DFT results

r2SCAN gives SrZrRh2 (P4/mmm) a bare conduction-electron plasma energy E_p of 4.13 eV, an energy of the lowest plasmon mode of 10.88 eV, a −ε_1/ε_2 at 633 nm of 0.11, a percentage of solar radiation absorbed by an opaque slab of 43 %, a fraction of daylight transmitted by a 10-nm-thick film of 34 % and a width of the hyperbolic region of 0.00 eV. r2SCAN gives Sc6SiTe3S2 (C2/m) a bare conduction-electron plasma energy E_p of 3.32 eV, a smallest eigenvalue of the unscreened plasma frequency tensor of 1.98 eV, an energy of the lowest plasmon mode of 17.57 eV, a percentage of solar radiation absorbed by an opaque slab of 58 %, a fraction of daylight transmitted by a 10-nm-thick film of 43 % and a width of the hyperbolic region of 0.49 eV. r2SCAN+rVV10 predicts that AuSe3 (Pnma) has a bare conduction-electron plasma energy E_p of 2.22 eV, a smallest eigenvalue of the unscreened plasma frequency tensor of 1.09 eV, an energy of the lowest plasmon mode of 16.40 eV, a percentage of solar radiation absorbed by an opaque slab of 66 %, a fraction of daylight transmitted by a 10-nm-thick film of 48 % and a width of the hyperbolic region of 0.04 eV. r2SCAN predicts that La3PdAl3Ge2 (P-62m) has a bare conduction-electron plasma energy E_p of 2.65 eV, a smallest eigenvalue of the unscreened plasma frequency tensor of 2.53 eV, an energy of the lowest plasmon mode of 13.64 eV, a percentage of solar radiation absorbed by an opaque slab of 46 %, a fraction of daylight transmitted by a 10-nm-thick film of 19 % and a width of the hyperbolic region of 0.00 eV. r2SCAN gives Ca3Pd2Ga4 (C2/m) a bare conduction-electron plasma energy E_p of 3.36 eV, a smallest eigenvalue of the unscreened plasma frequency tensor of 2.70 eV, an energy of the lowest plasmon mode of 12.54 eV, a −ε_1/ε_2 at 633 nm of 0.48, a percentage of solar radiation absorbed by an opaque slab of 37 % and a fraction of daylight transmitted by a 10-nm-thick film of 30 %. r2SCAN gives Ba3RhCu (P21/m) a bare conduction-electron plasma energy E_p of 1.73 eV, a smallest eigenvalue of the unscreened plasma frequency tensor of 1.36 eV, an energy of the lowest plasmon mode of 7.33 eV, a percentage of solar radiation absorbed by an opaque slab of 50 %, a fraction of daylight transmitted by a 10-nm-thick film of 31 % and a width of the hyperbolic region of 0.00 eV. r2SCAN predicts that Zr5Sn3B (P63/mcm) has a bare conduction-electron plasma energy E_p of 2.71 eV, a smallest eigenvalue of the unscreened plasma frequency tensor of 1.90 eV, an energy of the lowest plasmon mode of 17.04 eV, a percentage of solar radiation absorbed by an opaque slab of 49 %, a fraction of daylight transmitted by a 10-nm-thick film of 21 % and a width of the hyperbolic region of 0.00 eV. r2SCAN gives Ce2EuS2F4 (I4/mmm) a bare conduction-electron plasma energy E_p of 0.77 eV, an energy of the lowest plasmon mode of 0.72 eV, a transparency window width above the plasmon energy of 0.00 eV, a percentage of solar radiation absorbed by an opaque slab of 86 %, a fraction of daylight transmitted by a 10-nm-thick film of 92 % and an average interband ε₂ between 800 and 2500 nm of 1.8. r2SCAN predicts that YCu3Zn (I4mm) has a bare conduction-electron plasma energy E_p of 5.98 eV, a smallest eigenvalue of the unscreened plasma frequency tensor of 5.55 eV, an energy of the lowest plasmon mode of 12.21 eV, a −ε_1/ε_2 at 633 nm of 1.6, a percentage of solar radiation absorbed by an opaque slab of 25 % and a fraction of daylight transmitted by a 10-nm-thick film of 43 %. r2SCAN predicts that Rh2Ge (Fm-3m) has a bare conduction-electron plasma energy E_p of 7.43 eV, an energy of the lowest plasmon mode of 17.36 eV, a −ε_1/ε_2 at 633 nm of 0.74, a percentage of solar radiation absorbed by an opaque slab of 34 %, a fraction of daylight transmitted by a 10-nm-thick film of 39 % and an average interband ε₂ between 800 and 2500 nm of 15. r2SCAN predicts that MgZrAl2 (P4/mmm) has a bare conduction-electron plasma energy E_p of 5.05 eV, a smallest eigenvalue of the unscreened plasma frequency tensor of 4.90 eV, an energy of the lowest plasmon mode of 15.16 eV, a percentage of solar radiation absorbed by an opaque slab of 45 %, a fraction of daylight transmitted by a 10-nm-thick film of 20 % and a width of the hyperbolic region of 0.00 eV. r2SCAN gives Ba2ZnIn3Sn4 (P-4m2) a bare conduction-electron plasma energy E_p of 4.56 eV, a smallest eigenvalue of the unscreened plasma frequency tensor of 1.14 eV, an energy of the lowest plasmon mode of 10.91 eV, a percentage of solar radiation absorbed by an opaque slab of 38 %, a fraction of daylight transmitted by a 10-nm-thick film of 17 % and a width of the hyperbolic region of 0.30 eV.